Computed values

| Compound | Symmetry | Theory | Result |
|---|---|---|---|
| monoclinic AcMnTeO6 | Cc, No. 9 | r2SCAN+U shifted to the HSE06 gap | direct absorption onset at α = 1 μm⁻¹ 3.02 eV; calculated absorption edge offset above Eg 0.14 eV; direct absorption onset at α = 10 μm⁻¹ 4.66 eV; coefficient of direct absorption for 589 nm light 0.00 per μm; ideal solar cell efficiency η (thickness L = 0.5 μm, direct absorption) 3.0 % |
| monoclinic TlBS3 | P2_1/c, No. 14 | r2SCAN shifted to the HSE06 gap | long-wavelength limit of the optical refractive index n∞ 2.43; optical permittivity ε_opt 5.89; index of refraction at 589 nm 2.57; double refraction at long wavelengths 0.179; birefringence value (Δn) at λ = 589 nm 0.191; Abbe number 11 |